Calculated properties

## amorphous InGaZnO4, O atom (neighbours Zn at 2.03 Å (which has 5 O), Zn at 2.09 Å (4 O), In at 2.15 Å (5 O), In at 2.27 Å (5 O); 2.82 Å from the defect) at an O vacancy (charge +1; the missing O was bonded to 3 In and 1 Ga; nearest metals In at 2.1 Å, In at 2.3 Å, Ga at 2.3 Å, In at 2.5 Å and Ga at 3.4 Å)
HSE06 on r2SCAN geometries results
remark: not checked against measurements; a learned potential made the glass; it may ionize in a larger cell; this form is never the stable one in HSE06
¹⁷O isotropic hyperfine coupling constant: -63.4 MHz
¹⁷O hyperfine coupling Axx (smallest-magnitude principal value): -55.5 MHz
¹⁷O hyperfine principal value (intermediate in magnitude): -56.0 MHz
¹⁷O hyperfine principal value (largest in magnitude): -78.7 MHz